Simulation summary

With transition-state theory on r2SCAN+rVV10, we obtain for the reaction Si-N + CH3OH → Si-OCH3 + H-N of one molecule with one Si-N bond in amorphous SiCN:H dielectric whose H atomic fraction is 39% (represented by Si36N22C28H54) (attack at Si bearing 2 N and 2 C, one 1.72 Å bond chosen as representative, leaving N attached to 3 Si with its other bonds 113° and 121° from it) (remark: not checked against measurements; the glass is a bond-switching model; the attacked bond doesn't fully break; no tunnelling or back reaction) a log10(A/s⁻¹) at 900 °C (ZPE term included in A) of 10.8.
With transition-state theory on r2SCAN+rVV10, we obtain for the reaction Si-O + HF → Si-F + H-O of one molecule with one Si-O bond in SiO2 (amorphous, low density) (attack on Si bonded to 4 O, cleaving one 1.63 Å bond to O that bridges 2 Si at 160°, site chosen for low product energy) (remark: not checked against measurements; the glass is a bond-switching model; no tunnelling or back reaction) a log10(A/s⁻¹) at 900 °C (ZPE term included in A) of 12.2.
Calculations on the reaction Si-O + HCl → Si-Cl + H-O of one molecule with one Si-O bond in organosilica glass (SiCOH) with Si:CH3 = 3:2 (model composition Si27C18O45H54) (single typical site: bond length 1.62 Å, Si under attack with 4 O neighbors, departing O with 2 Si neighbors and a bond angle of 145°) with transition-state theory on r2SCAN+rVV10 (remark: not checked against measurements; the glass is a bond-switching model; rough, as the saddle's unstable mode wasn't resolved; no tunnelling or back reaction) yield a log10(A/s⁻¹) at 25 °C (ZPE term included in A) of 10.5, a decadic logarithm of the rate coefficient in s⁻¹ for a molecule in the site neighbouring the bond at 400 °C of -1.3, a log₁₀ of the pseudo-first-order rate constant per bond in s⁻¹, in equilibrium with gas at 1 bar and 400 °C of -5.3, a log10(A/s⁻¹) at 400 °C (ZPE term included in A) of 11.0, a decadic logarithm of the rate coefficient in s⁻¹ for a molecule in the site neighbouring the bond at 900 °C of 4.1 and a log₁₀ of the pseudo-first-order rate constant per bond in s⁻¹, in equilibrium with gas at 1 bar and 900 °C of -0.8.
With transition-state theory on r2SCAN+rVV10, we obtain for the reaction Si-C + NH3 → Si-NH2 + H-C of one molecule with one Si-C bond in Si32C16O48H32 supercell representing OSG (SiCOH) with one CH2 bridge per three oxygen bridges (scission of a representative 1.85 Å bond, with 2 O and 2 C around the attacked silicon and 2 H and 2 Si around the leaving carbon, whose other bonds lie 110°, 110° and 111° from it) (remark: not checked against measurements; the glass is a bond-switching model; no tunnelling or back reaction) a log10(A/s⁻¹) at 25 °C (ZPE term included in A) of 12.1, a decadic logarithm of the rate coefficient in s⁻¹ for a molecule in the site neighbouring the bond at 400 °C of -8.8, a log₁₀ of the pseudo-first-order rate constant per bond in s⁻¹, in equilibrium with gas at 1 bar and 400 °C of -11.0, a log10(A/s⁻¹) at 400 °C (ZPE term included in A) of 11.0, a decadic logarithm of the rate coefficient in s⁻¹ for a molecule in the site neighbouring the bond at 900 °C of -0.7 and a log₁₀ of the pseudo-first-order rate constant per bond in s⁻¹, in equilibrium with gas at 1 bar and 900 °C of -4.1.